Computed values

crystal, space group, theory, EFG Vzz (Mn) [×10²¹ V/m²], ηQ(Mn), modulus of the manganese nuclear quadrupole coupling e²Qq/h [MHz], position of the highest-frequency peak in the manganese NQR spectrum [MHz], EFG Vzz (Hf) [×10²¹ V/m²], ηQ(Hf)
Mn2HfF8, "C2/m, monoclinic", r²SCAN+U, -3.21, 0.86, 25.6, 6.92, 15.5, 0.37